First-principles data

HSE06@PBE gives ordered Sn$_{0.125}$Si$_{0.875}$ (Cm) (remark: doubtful: the step to a band edge, which was taken from another method's bands, may not hold here) a calculated band gap of 0.66 eV. PBEsol predicts that Ga$_{3}$P$_{2}$As (P3m1) (+1.6% equibiaxial strain in (0001)) has a calculated band gap of 0.95 eV. HSE06@PBE gives cubic tripotassium antimonide (2 GPa) a calculated band gap of 2.26 eV. Measurements on K3Sb (cubic, Fm-3m) find a band gap of 1.4 eV (p-type). GFN1-xTB (tight binding) predicts that hexagonal boron nitride (-3% biaxial strain in (0001), no Poisson relaxation) has a calculated band gap of 3.59 eV. As measured, unstrained BN (hexagonal, P63/mmc) has a band gap of 5.9 eV. HSE06 predicts that ordered Zr$_{0.5}$Ti$_{0.5}$SSe (P3m1) (-1.5% equibiaxial strain in (0001)) (remark: doubtful: the step to a band edge, which was taken from another method's bands, may not hold here) has a calculated band gap of 0.20 eV. HSE06@PBE predicts that ordered InSe$_{0.5}$S$_{0.5}$ (Pm) (-2.4% equibiaxial strain in (001)) has a calculated band gap of 1.62 eV. revPBE gives Ga$_{2}$InYO$_{6}$ (R3) a calculated band gap of 2.14 eV. HSEsol predicts that kyanite (Al$_{2}$SiO$_{5}$) has a calculated band gap of 7.63 eV. In experiments on it, the band gap is 9.4 eV (kyanite, 300 K, normal-incidence specular reflectance).